Calculated properties

Calculations on MgSc2MoO6 (P1) with DFT-HSE06 yield an electronic permittivity of 4.32, a refractive index of 2.08, a birefringence of 0.096, a reflectance below the gap of 0.123 and an electronic polarisability of 14.2 Å³ per formula unit.
With DFT-HSE06, we obtain for Sr2YMoO6 (C2/m) an electronic permittivity of 4.34, a refractive index of 2.08, a birefringence of 0.011, a reflectance below the gap of 0.123 and an electronic polarisability of 17.6 Å³ per formula unit.
With r2SCAN+U and HSE06, we obtain for TiTaO4 (P21/c) an electronic permittivity of 5.02, an ionic permittivity of 59.0, a refractive index of 2.24, a birefringence of 0.141, a reflectance below the gap of 0.147 and an electronic polarisability of 9.38 Å³ per formula unit.
With r2SCAN+U, we obtain for ZnNiPt2O6 (Cmmm) an electronic permittivity of 8.15, an ionic permittivity of 4.25, a refractive index of 2.86, a birefringence of 0.143, a reflectance below the gap of 0.232 and an electronic polarisability of 17.8 Å³ per formula unit.